LDA gives a (100)-oriented surface of Y2ScInN4 (space group I4/mmm, #139) (9.5 Å thick film) an ionization energy of 3.55 eV.